crystal; symmetry; functional; remark; bulk over shear modulus; longitudinal sound speed [km/s]; transverse sound speed [km/s]; mean sound speed [km/s]; Debye temperature [K]; minimum lattice thermal conductivity [W/(m K)]
NiPtCrO6; P-31c; r²SCAN+U; metallic, and in good metals electrons carry most of the heat; 2.29; 6.03; 3.17; 3.54; 488; 1.5